Calculated properties

o-HfO$_{2}$ in No. 29, silicon–tantalum complex (Si$_{\mathrm{Hf}}$–Ta$_{\mathrm{Hf}}$); hybrid DFT (HSE06) (remark: some electrons of Si_Hf–Ta_Hf(-4) may be the host's own; the host may rearrange around Si_Hf–Ta_Hf(-4)); M$_{tot}$ (q = -4) 1 μ_B